{"formula": "Ge-I", "case": "Bi_{Ge}–Bi_{Ge}, at the measured lattice, charge 0, atom: Bi with 6 Ge at 2.66 to 3.21 Å and 1 Bi at 3.30 Å, part of the defect", "xc": "PBEsol ΔSCF on r2SCAN geometries", "remark": "such values missed their lab check, which had only other elements; one k-point can split like atoms by about 0.3 eV; the frozen core may make Bi's shifts too large", "core-level Bi 4f binding-energy shift (relative to Bi on Ge's site at charge +1) [eV]": -0.71}